Computed values

Q: What does r²SCAN give for interstitial H in zinc blende ZnSe (space group F-43m) (q = +1)?
A: The Bader partial charge q on one selenium atom lying 1.5 Å from the defect center is -0.30 e, the Bader partial charge q on one zinc atom lying 2.1 Å from the defect center is 0.76 e, the Zn Bader charge averaged over 3 atoms located 3.2 Å from the center of the defect is 0.80 e, the Bader partial charge q on one selenium atom lying 3.2 Å from the defect center is -0.79 e, the Se Bader charge averaged over 2 atoms located 3.3 Å from the center of the defect is -0.79 e and the Se Bader charge averaged over 6 atoms located 4.2 Å from the center of the defect is -0.80 e.